First-principles data

PBEsol run on AlNbO4 (aluminum niobate) (Imm2, #44) (remark: doubtful) finished: hole mass (harmonic mean over directions) = 1.579 m_e
r2SCAN run on SnSe (tin selenide) (Cmcm, #63), uniaxially strained by -1.5% along [100], zero transverse strain (remark: doubtful: the k-points may have missed a band edge, or a crossing of bands) finished: hole mass (harmonic mean over directions) = 0.146 m_e [experiment: unstrained SnSe (orthorhombic, Pnma): hole mass 0.15 m_e (density-of-states)]
PBEsol run on TiO2 (P3221), +1.2% biaxial strain in the (11-20) plane (remark: doubtful) finished: hole mass (harmonic mean over directions) = 1.676 m_e [experiment: unstrained TiO2 (anatase, I41/amd): hole mass 0.8 m_e (298 K)]
PBE run on In3Ga2AlN6 (Cm, #8), +1% uniaxial strain parallel to [001] finished: hole mass (harmonic mean over directions) = 0.280 m_e
AM05 run on fluorite hafnium oxide finished: hole mass (harmonic mean over directions) = 0.706 m_e
PBEsol run on Ba2OCl2 (Cmmm, #65) (remark: doubtful) finished: hole mass (harmonic mean over directions) = 2.571 m_e
PBEsol run on matlockite-type BaFCl finished: hole mass (harmonic mean over directions) = 1.408 m_e
vdW-DF-cx run on LuScSi2O7 (C2, #5), +3% biaxial (001) strain at constant perpendicular cell length (remark: doubtful) finished: hole mass (harmonic mean over directions) = 2.181 m_e
rSCAN run on Ba2ZrSnO6 (P4/mmm), +1% biaxial strain in the (001) plane finished: hole mass (harmonic mean over directions) = 1.237 m_e
r2SCAN run on Na3PaF8 (sodium octafluoroprotactinate(V)) (I4/mmm, #139), +2.4% uniaxial strain parallel to [001] (remark: doubtful: two programs disagree under PBEsol) finished: hole mass (harmonic mean over directions) = 2.954 m_e
PBE run on SnGeC14 (Amm2) finished: hole mass (harmonic mean over directions) = 0.413 m_e
PBEsol run on Ba3ZrSn2O9 (P4/mmm), +2.4% biaxial strain in the (001) plane, other dimensions held finished: hole mass (harmonic mean over directions) = 1.380 m_e
PBE run on Ag2TiWS6 (R3, #146) finished: hole mass (harmonic mean over directions) = 0.882 m_e
PBE run on MgPbGe2N4 (Cm, #8), under 4 GPa (remark: doubtful) finished: hole mass (harmonic mean over directions) = 0.709 m_e
PBE run on Li4SnS3O (Cmc21) finished: hole mass (harmonic mean over directions) = 0.997 m_e
PBE run on CuAlSi2N4 (I-4, #82) (remark: doubtful) finished: hole mass (harmonic mean over directions) = 1.517 m_e